First-principles data

compound & case & method & remark & n_s(defect) − n_s(no defect) within the same atom's sphere \\
\hline
amorphous ternary oxide containing indium and gallium in a mole ratio of 1 to 2 & Ga atom (with a share of the trapped electrons; neighbours O at 1.84, 1.89 and 1.94 Å; nearest metal In at 2.74 Å; 1.8 Å from the defect) at an O vacancy (charge 0; the missing O was bonded to 2 In and 1 Ga; nearest metals In at 1.8 Å, Ga at 1.8 Å, In at 2.5 Å, Ga at 3.6 Å and Ga at 3.6 Å) & r²SCAN & a learned potential made the glass & 0.07 \\
amorphous multicomponent oxide with In, Ga and Zn cations in a mole ratio of 5:1:6 & In atom (with a share of the trapped electrons; neighbours O at 2.06, 2.13 and 2.15 Å; nearest metal In at 2.73 Å; 2.67 Å from the defect) at interstitial H (charge -1; as a hydroxyl; nearest metals Zn at 2.6 Å, In at 2.7 Å, Ga at 2.8 Å, Zn at 2.8 Å and In at 2.8 Å) & r²SCAN & a learned potential made the glass; it may ionize in a larger cell; metals trap two of the electrons, and in HSE06 such forms are almost never as stable as charge +1 & 0.09 \\
amorphous Ga-Zn oxide (Ga:Zn = 2:1) & Ga atom (with a share of the trapped electrons; neighbours O at 1.88, 1.93 and 1.98 Å; H at 2.05 Å; nearest metal Ga at 2.42 Å; 1.47 Å from the defect) at an O vacancy holding one H (charge -1; as H on metal; the missing O was bonded to 3 Ga; nearest metals Ga at 1.5 Å, Ga at 1.7 Å, Ga at 2.1 Å, Zn at 3.6 Å and Ga at 3.6 Å) & r²SCAN & a learned potential made the glass; metals trap two of the electrons & 0.11 \\
amorphous ternary oxide containing indium and zinc in a mole ratio of 1 to 2 & In atom (with a share of the trapped electrons; neighbours O at 2.11, 2.17, 2.20 and 2.20 Å; nearest metal Zn at 3.02 Å; 2.08 Å from the defect) at an O vacancy (charge 0; the missing O was bonded to 2 In and 2 Zn; nearest metals Zn at 1.7 Å, In at 2.1 Å, In at 2.1 Å, Zn at 2.7 Å and Zn at 3.3 Å) & r²SCAN & a learned potential made the glass; it may ionize in a larger cell & 0.08 \\
amorphous ternary oxide containing gallium and zinc in a mole ratio of 1 to 2 & Ga atom (with a share of the trapped electrons; neighbours O at 1.89, 1.96 and 1.97 Å; nearest metal Zn at 2.41 Å; 5.71 Å from the defect) at interstitial H (charge -1; as a hydroxyl; nearest metals Zn at 2.2 Å, Zn at 2.4 Å, Zn at 2.4 Å, Zn at 2.5 Å and Zn at 2.6 Å) & r²SCAN & a learned potential made the glass; metals trap two of the electrons, and in HSE06 such forms are almost never as stable as charge +1; includes a lasting rearrangement of the glass & 0.14 \\
amorphous ternary oxide containing indium and gallium in a mole ratio of 3 to 1 & In atom (with a share of the trapped electrons; neighbours O at 2.11, 2.15, 2.15 and 2.21 Å; nearest metal In at 2.86 Å; 3.98 Å from the defect) at interstitial H (charge -1; as a hydroxyl; nearest metals In at 2.5 Å, In at 2.6 Å, In at 2.8 Å, In at 3.0 Å and In at 3.3 Å) & r²SCAN & a learned potential made the glass; it may ionize in a larger cell; metals trap two of the electrons, and in HSE06 such forms are almost never as stable as charge +1 & 0.08 \\
amorphous multicomponent oxide with In, Ga and Zn cations in a mole ratio of 1:4:1 & In atom (with a share of the trapped electrons; neighbours O at 2.23, 2.24, 2.28, 2.36 and 2.45 Å; nearest metal Zn at 2.61 Å; 3.31 Å from the defect) at interstitial H (charge -1; as a hydroxyl; nearest metals Ga at 2.3 Å, Ga at 2.5 Å, Ga at 2.5 Å, Ga at 2.9 Å and In at 3.3 Å) & r²SCAN & a learned potential made the glass; metals trap two of the electrons, and in HSE06 such forms are almost never as stable as charge +1; includes a lasting rearrangement of the glass & 0.15 \\
amorphous multicomponent oxide with In, Ga and Zn cations in a mole ratio of 3:1:1 & In atom (with a share of the trapped electrons; neighbours O at 2.09, 2.14 and 2.15 Å; nearest metal In at 2.89 Å; 2.1 Å from the defect) at an O vacancy holding one H (charge -1; as H on metal; the missing O was bonded to 4 In; nearest metals In at 2.1 Å, In at 2.1 Å, In at 2.5 Å, In at 2.6 Å and In at 2.8 Å) & r²SCAN & a learned potential made the glass; it may ionize in a larger cell; metals trap two of the electrons, and in HSE06 such forms are almost never as stable as charge +1 & 0.17 \\
amorphous multicomponent oxide with In, Ga and Zn cations in a mole ratio of 10:1:1 & Ga atom (with a share of the trapped electrons; neighbours O at 1.82, 1.85 and 1.88 Å; nearest metal In at 2.69 Å; 4.02 Å from the defect) at interstitial H (charge -1; as a hydroxyl; nearest metals In at 2.6 Å, In at 2.6 Å, In at 2.8 Å, In at 2.9 Å and Zn at 2.9 Å) & r²SCAN & a learned potential made the glass; metals trap two of the electrons, and in HSE06 such forms are almost never as stable as charge +1; includes a lasting rearrangement of the glass & 0.05 \\
amorphous In-Ga-Zn oxide (In:Ga:Zn = 2:1:3) & In atom (with a share of the trapped electrons; neighbours O at 2.10, 2.10 and 2.14 Å; nearest metal Zn at 2.59 Å; 3.96 Å from the defect) at interstitial H (charge -1; as a hydroxyl; nearest metals Zn at 2.6 Å, Zn at 2.6 Å, In at 2.6 Å, In at 2.8 Å and In at 2.8 Å) & r²SCAN & a learned potential made the glass; it may ionize in a larger cell; metals trap two of the electrons, and in HSE06 such forms are almost never as stable as charge +1; includes a lasting rearrangement of the glass & 0.20 \\
amorphous-phase Ga₂O₃ & Ga atom (with a share of the trapped electrons; neighbours O at 1.87, 1.87 and 1.92 Å; nearest metal Ga at 2.33 Å; 2.49 Å from the defect) at interstitial H (charge -1; as a hydroxyl; nearest metals Ga at 2.5 Å, Ga at 2.5 Å, Ga at 2.8 Å, Ga at 2.9 Å and Ga at 3.1 Å) & r²SCAN & a learned potential made the glass; metals trap two of the electrons & 0.10 \\
amorphous ternary oxide containing gallium and zinc in a mole ratio of 1 to 1 & Ga atom (with a share of the trapped electrons; neighbours O at 1.91, 1.92 and 1.99 Å; nearest metal Zn at 2.53 Å; 1.58 Å from the defect) at an O vacancy with one H 2.5 Å away (charge -1; as H on metal; the missing O was bonded to 1 Ga and 2 Zn; the metals nearest to the vacant site are Ga at 1.6 Å, Zn at 1.7 Å, Zn at 2.2 Å, Ga at 2.9 Å and Ga at 3.3 Å) & r²SCAN & a learned potential made the glass; metals trap two of the electrons & 0.10 \\
amorphous ternary oxide containing indium and zinc in a mole ratio of 2 to 1 & Zn atom (with a share of the trapped electrons; neighbours O at 1.90, 2.07 and 2.13 Å; nearest metal In at 2.56 Å; 3.78 Å from the defect) at interstitial H (charge -1; as a hydroxyl; nearest metals Zn at 2.5 Å, Zn at 2.7 Å, In at 2.7 Å, In at 3.0 Å and In at 3.0 Å) & r²SCAN & a learned potential made the glass; the structure isn't a minimum in HSE06; it may ionize in a larger cell; metals trap two of the electrons, and in HSE06 such forms are almost never as stable as charge +1; includes a lasting rearrangement of the glass & 0.10 \\
amorphous Ga-Zn oxide (Ga:Zn = 1:5) & Zn atom (with a share of the trapped electrons; neighbours O at 2.01 and 2.04 Å; H at 1.77 Å; nearest metal Ga at 2.41 Å; 1.25 Å from the defect) at an O vacancy with one H 2.3 Å away (charge -1; as H on metal; the missing O was bonded to 1 Ga and 3 Zn; the metals nearest to the vacant site are Zn at 1.3 Å, Ga at 1.5 Å, Zn at 2.0 Å, Zn at 2.4 Å and Zn at 3.5 Å) & r²SCAN & a learned potential made the glass; metals trap two of the electrons, and in HSE06 such forms are almost never as stable as charge +1 & 0.10 \\
amorphous multicomponent oxide with In, Ga and Zn cations in a mole ratio of 2:1:1 & In atom (with a share of the trapped electrons; neighbours O at 2.11, 2.16, 2.27 and 2.48 Å; nearest metal In at 2.82 Å; 3.01 Å from the defect) at an O vacancy (charge 0; the missing O was bonded to 2 In, 1 Ga and 1 Zn; nearest metals Ga at 2.2 Å, Zn at 2.2 Å, In at 2.3 Å, In at 2.6 Å and In at 3.0 Å) & r²SCAN & a learned potential made the glass; includes a lasting rearrangement of the glass & 0.16 \\
amorphous multicomponent oxide with In, Ga and Zn cations in a mole ratio of 2:3:1 & In atom (with a share of the trapped electrons; neighbours O at 2.15, 2.20, 2.33 and 2.57 Å; nearest metal In at 2.88 Å; 3.06 Å from the defect) at interstitial H (charge -1; as a hydroxyl; nearest metals Ga at 2.4 Å, Ga at 2.8 Å, Zn at 2.8 Å, In at 2.9 Å and In at 3.1 Å) & r²SCAN & a learned potential made the glass; it may ionize in a larger cell; metals trap two of the electrons, and in HSE06 such forms are almost never as stable as charge +1; includes a lasting rearrangement of the glass & 0.25 \\